DFT results

crystal, symmetry, system, method, remark, result
Cu2WS2Se2, Fmm2, -, PBE+D3(BJ), -, lattice parameter along the a axis 7.622 Å; lattice parameter b 7.815 Å; cell parameter along the c axis 10.18 Å; ρ_calc 5.841 g/cm³; average nearest-neighbour interatomic distance 2.298 Å; average layer spacing d_avg 5.087 Å
chalcopyrite MgSnAs₂, -, "(110) slab, d_slab = 10.8 Å", DFT-r2SCAN, -, surface energy per unit area 0.67 J m⁻²
hexagonal yttria, P-3m1, "substitutional scandium on the yttrium site (Sc_Y), 1/18 substitution", DFT-PBEsol, doubtful: it includes the strain energy of another functional's geometry, ΔE_sub 0.34 eV
MgCd₃, Pm-3m, "(111) slab, d_slab = 5.1 Å", SevenNet-0 (machine-learned potential), -, surface energy per unit area 0.41 J m⁻²